Simulation summary

[PBE] BaSrCl4 (space group P4/mmm), (101) surface, 12.3 Å film: valence band maximum below the vacuum level = 7.10 eV